hexagonal zinc sulfide, initial structure: wurtzite; DFT (PBEsol); energy per atom referenced to form 1 in space group P63mc: 2.16 meV per atom